A surface Si atom (bonded to 4 N; 3.0 Å below the surface's top heavy atom; one of 7 alike) of amorphous Si3N4 with 4.3 F and 4.3 NH per nm² was studied in r²SCAN+rVV10 (remark: one small patch, and a learned potential made the glass; the surface is metastable, as it has a lower form), where its smallest bonded Si–N distance equals 1.67 Å and its longest Si–N bond length equals 1.74 Å.